Calculated properties

Task: estimate the r2SCAN with semicore states result for gallium zinc oxide (amorphous, 5 Ga per 1 Zn) (no defects introduced) (remark: such values missed their lab check; a learned potential made the glass).
Answer: ¹⁷O C_Q magnitude averaged over sites and over 8 quenched models 4.96 MHz, average absolute oxygen-17 quadrupole coupling constant C_Q (smallest of 8 quenched samples) 4.78 MHz, upper end of the range of mean ¹⁷O C_Q magnitudes across 8 quenched samples 5.24 MHz, 1σ quench-to-quench scatter of the mean absolute C_Q of ¹⁷O (8 quenched samples) 0.17 MHz, average absolute ⁶⁷Zn quadrupole coupling constant C_Q over 8 quenched models 21.6 MHz and mean size of the quadrupole coupling C_Q of ⁶⁷Zn, lowest of 8 quenched samples 18.4 MHz

Task: estimate the HSE06 on r2SCAN geometries result for the 90 O atoms in indium zinc oxide (amorphous, 1 In per 1 Zn) (sample 7, generated by quenching, no defect introduced) (remark: such values missed their lab check; a learned potential made the glass).
Answer: avg. ¹⁷O QCC magnitude (C_Q, all sites) 3.04 MHz, mean absolute ¹⁷O quadrupolar coupling constant C_Q over the 21 sites coordinated by 3 metal atoms 4.79 MHz and mean absolute ¹⁷O quadrupolar coupling constant C_Q over the 69 sites coordinated by 4 metal atoms 2.51 MHz